According to MACE-MPA-0 (machine-learned potential), cubic Ba2BiO6 (space group Fm-3m) has a lowest optical-branch frequency at the BZ center (negative for an imaginary mode) of -131.5 cm⁻¹.